Ru2Al3 [No. 139], sulfur trapped by the ruthenium vacancy by r2SCAN (remark: not checked against measurements) => log10 of the vacancies per host atom needed to trap half of the S (100 °C) -45.1, log10 of the vacancies per host atom needed to trap half of the S (400 °C) -25.3, log10 of the vacancies per host atom needed to trap half of the S (800 °C) -16.1